First-principles data

compound, space group, theory, result
CrB-type YSi, -, r²SCAN, mean linear thermal expansivity at 100 K 5.2 ppm/K; mean linear thermal expansivity at 200 K 8.5 ppm/K; mean linear thermal expansivity at room temperature 9.5 ppm/K; mean linear thermal expansivity at 400 K 9.9 ppm/K; mean linear thermal expansivity at 500 K 10.2 ppm/K; mean linear thermal expansivity at 700 K 10.4 ppm/K
Rb3K3SrI8, R-3m, r2SCAN+rVV10, isochoric specific heat capacity (298 K) 0.250 J/(g K)